First-principles data

BiRhSe in P2₁3 / r2SCAN+rVV10 / shear modulus: 64 GPa / Young's modulus: 163 GPa
LaV₂B₆ in Immm / DFT (r2SCAN) / shear modulus: 185 GPa / Young's modulus: 433 GPa
NaCeSe₂ in R3̄m / DFT (r2SCAN) / shear modulus: 23 GPa / Young's modulus: 56 GPa
YCoGa in Pnma, no spin / DFT (r2SCAN) / shear modulus: 27 GPa / Young's modulus: 75 GPa
NaCaScF6 in P3 / DFT (r2SCAN) / shear modulus: 49.6 GPa / Young's modulus: 126 GPa
Li2MgBr4 in Cmmm / r2SCAN+rVV10 / shear modulus: 16 GPa / Young's modulus: 40 GPa
Cd₁₃Sb₁₀ in P1̄ / r2SCAN+rVV10 / shear modulus: 21 GPa / Young's modulus: 55 GPa
CsZnBi in P6₃/mmc / r2SCAN+rVV10 / shear modulus: 15 GPa / Young's modulus: 38 GPa